Computed values

| compound | symmetry | system | method | remark | volume [Å³/atom] |
|---|---|---|---|---|---|
| InAl3N2As2 | Cm | external pressure of 1.5 GPa | DFT-PBEsol | - | 17 |
| Ti2NbMoSe8 | Cm | - | rVV10 | - | 22 |
| Y4Al3N7 | R3m | - | DFT-HSE06 | - | 12 |
| ordered Mg0.25Cd0.75Se | C2/m | ε_[100] = +2%, uniaxial | DFT-HSE06 | - | 23 |
| Al3InS4F4 | P3m1 | - | DFT (LDA) | - | 19 |
| CoNiV2Sb4 | P-3m1 | -0.75% biaxial strain in the (0001) plane | PET-OMAD-S (machine-learned potential) | - | 18 |
| Ti2Zr2O | P4/mmm | biaxial ε_∥ = -1.6%, (110) plane | DFT-PBEsol | - | 16 |
| AuSi2 | I4/mmm | - | DFT-r2SCAN | - | 17 |
| Nb5Ir4Pd | P4/mmm | ε_[001] = +1%, uniaxial | DFT-PBEsol | - | 16 |
| Ni8Li | I4/mmm | - | r²SCAN+rVV10 | - | 10 |
| YCoNi3Sn6 | Cm | biaxial ε_∥ = -2%, (001) plane | DFT-r2SCAN | - | 19 |
| h-zirconium ruthenium phosphide | - | - | PET-OMat-S (machine-learned potential) | - | 15 |
| U2RhIn8 | P4/mmm | - | DFT-PBEsol | not the ground state | 23 |
| Bi2OS2 | P21/c | - | SevenNet-0 (machine-learned potential) | - | 22 |
| AgSn | Cmcm | - | DFT-PBEsol | - | 21 |
| wurtzite MgSe | P63mc | -0.75% uniaxial strain along [1-100] | DFT-PBEsol | - | 26 |